Calculated properties

Compound & Case & Theory & Remark & Harmonic vibrational wavenumber ν̃ [cm^-1] \\
\hline
alpha-cristobalite SiO$_2$ (101) surface carrying 4.9 × 10¹⁴ single silanols/cm² & band of the Si-O stretch of O bonded to Si and Zr (one mode per cell) at the reacting site before the step Zr-O-H* + HfCl4 → Zr-O-HfCl3* + HCl (earlier: ZrCl4 binds at O-H and loses Cl as HCl, then H2O replaces the grafted group's Cl with OH, releasing HCl (three times)), 1.6 nm² supercell & rev-vdW-DF2 & such values missed their lab check in r2SCAN+rVV10 & 1010 \\